Computed values

r²SCAN+U+rVV10 run on tetragonal Cs2VCl4 in #139 finished: m_e* in the ab plane = 1.1 m0
DFT (r2SCAN) run on orthorhombic Sr2GaSnS5 in #36 finished: EFG V_zz (Ga) = -4.14 ×10²¹ V/m², asymmetry parameter of the electric field gradient at Ga = 0.52, magnitude of the Ga quadrupole coupling constant = 17.1 MHz, highest-frequency Ga NQR line = 8.95 MHz, EFG V_zz (Sn) = -5.16 ×10²¹ V/m², asymmetry parameter of the electric field gradient at Sn = 0.39